1. Al (aluminium) in R-3m, (11-20) surface, d_slab = 11.4 Å: vdW-DF-cx WF 3.97 eV [expt.: Al (phase not stated): work function 4.2 eV (mean of literature values)]
2. V4Ru8GaSi3 in Pmmm: GGA-PBEsol density of states N(E) averaged over approximately EF ± 0.4 eV 0.744 states/eV per atom, spin polarization around the Fermi energy 10.22 %, largest single-site spin moment (m_max) 0.367 Bohr magnetons, mixing enthalpy with respect to P42/mmc VRu2Ga and P42/mmc VRu2Si -8.223 meV/atom
3. In2BSb3 in I-4m2, (100) surface, 4.2 Å film: HSE theoretical energy band gap 0.61 eV
4. Ir2NiCu2Al5 in Amm2, (010) surface, d_slab = 4.2 Å: HSE theoretical energy band gap 0.00 eV
5. CaCu2Al2 in I4/mmm, (100) surface, d_slab = 6.2 Å: GGA-PBEsol WF 3.75 eV
6. Fr3K2AgSb2 in R-3m, tin on the antimony site, 1 in every 8 substituted: r²SCAN a 6.365 Å, unit cell dimension c 29.88 Å, avg. dopant–NN distance 2.721 Å, relative variation of the volume per atom 0.825 %
7. La2Rh4GaSn3 in P-4m2, neutral rhodium vacancy defect (site 2 of 3), cell size N_atoms = 30: r²SCAN density of states N(E) averaged over approximately EF ± 0.4 eV 0.615 states/eV per atom
8. MgCd2Zn3O6 in Pm, neutral hydrogen at an interstitial site, 24 atoms per supercell, pure elements as reference: r²SCAN defect formation energy 0.61 eV
9. PdAu2Ag5 in Pbam, neutral gold vacancy defect, cell size N_atoms = 32: r2SCAN+SOC density of states N(E) averaged over approximately EF ± 0.4 eV 0.278 states/eV per atom
10. Sr2AgGeSi2 in Fmmm, neutral antisite germanium on the silicon sublattice, 24 atoms per supercell, pure elements as reference: rMS-RPBEl (remark: doubtful: it includes the strain energy of another functional's geometry) defect formation energy -0.18 eV
11. CaRu2Ga3 in Cmcm, (110) surface, 18.1 Å film: GGA-PBEsol density of states N(E) averaged over approximately EF ± 0.2 eV 0.605 states/eV per atom
12. BaPd2Au in R-3m, (10-10) surface, d_slab = 8.0 Å: r2SCAN+SOC surface formation energy 1.11 J/m^2
13. Mg3La4Ag in P4/mmm, neutral lanthanum vacancy defect (8-fold site), cell size N_atoms = 32: GGA-PBEsol density of states N(E) averaged over approximately EF ± 0.4 eV 1.092 states/eV per atom
14. Cu2HfS2Se in C2/m, (001) surface, d_slab = 13.3 Å: GGA-PBEsol valence band maximum below the vacuum level 4.47 eV
15. Y2Fe2CSi2 in C2/m, neutral Fe vacancy, 28-atom cell, from the pure elements: PET-OMat-S (machine-learned potential) defect formation energy 2.94 eV
16. LaRhSiN in P4/nmm, (100) surface, d_slab = 4.0 Å: GGA-PBEsol WF 3.23 eV
17. LaRuNAs in P4/nmm: PET-OMat-S (machine-learned potential) lowest zone-center optical phonon frequency (negative if imaginary) 71.38 cm^-1
18. RuRh5Al6 in Immm, germanium on the aluminum site (next to 6 Rh and 2 Ru), 1 in every 12 substituted: HSE (remark: doubtful) density of states N(E) averaged over approximately EF ± 0.4 eV 0.160 states/eV per atom
19. TiGaO3 in R3c: r²SCAN total magnetic moment per atom 0.20 μB/atom
20. Sn2InSbTe5 in P2_1, sheet, 2-layer: rVV10 EA 3.85 eV
21. LaTa2Ir2 in I4/mmm, nickel on the iridium site, 25% Ni doping: OFR2 density of states N(E) averaged over approximately EF ± 0.4 eV 0.749 states/eV per atom
22. AgTlSnF6 in P312, neutral Tl interstitial, 27-atom cell: TASK theoretical largest gap near EF 2.090 eV, theoretical HOMO-LUMO energy gap ΔEHL 1.880 eV
23. Co2HfSi2 in I4/mmm, platinum on the cobalt site, 1 in every 10 substituted: GGA-PBEsol density of states N(E) averaged over approximately EF ± 0.4 eV 0.547 states/eV per atom
24. ordered MoS1.75Te0.25 in P3m1, neutral sulfur vacancy defect (site 4 of 7), 36 atoms per supercell, pure elements as reference: MACE-MPA-0+D3(BJ) (machine-learned potential) defect formation energy 3.09 eV